Calculated properties

DFT (PBEsol) run on BaNi3 [R-3m], (11-20) surface, 12.2 Å film finished: theoretical band gap = 0.00 eV
HISS run on trigonal Ba1 Mn1 O6 Pt1 [P312], (11-20) face, slab thickness = 7.7 Å (remark: doubtful: the run may have ended in a false, metastable or unconverged electronic or spin state) finished: theoretical band gap = 0.41 eV
hybrid DFT (HSE06) run on monoclinic ordered Mg0.75Zn0.25O [Cm] finished: theoretical band gap = 4.32 eV
HISS run on monoclinic ordered CoSn0.5Ge0.5 [P21/c] finished: theoretical band gap = 0.00 eV